DFT results

ScO (Fm-3m), (311) surface; r2SCAN; electron work function: 2.9 eV
Dy$_2$Ru$_2$GaSi$_3$ (dysprosium ruthenium gallium silicide) (P2$_1$/m, #11); r2SCAN (remark: 4f moments left out); magnetization M: 0.0 μB/atom
MgTa$_2$O$_4$ (magnesium tantalum oxide) (Pnnm, #58); r2SCAN (remark: with spin-orbit coupling); energy above the convex hull of competing phases: 53 meV per atom
KHTe$_2$O$_6$F$_2$ (P1, #1); r²SCAN+rVV10; volume per atom: 14 Å³/atom